Computed values

[DFT-r2SCAN] rhodium (Fm-3m), (111) cleavage with Cd replacing Rh atoms at the fracture plane, Cd coverage 4.0 atoms nm⁻² or 1 per 4 primitive 1×1 cells, no net cell charge, cleavage through a 2.19 Å interlayer gap (remark: r2SCAN probably overstates the clean faces' magnetism): rigid separation energy (at a rigid opening of 0.25 Å) = 0.389 J/m², rigid separation energy (at a rigid opening of 0.45 Å) = 0.965 J/m², rigid separation energy (at a rigid opening of 0.65 Å) = 1.561 J/m², rigid separation energy (at a rigid opening of 0.9 Å) = 2.216 J/m², rigid separation energy (at a rigid opening of 1.4 Å) = 3.129 J/m², rigid separation energy (at a rigid opening of 2.2 Å) = 3.781 J/m²